Simulation summary

[r²SCAN] ScCo7Ga16 (C2/m): calculated density = 6.98 g/cm³, cohesive energy = 3.61 eV/atom, DOS at EF = 0.314 per eV per atom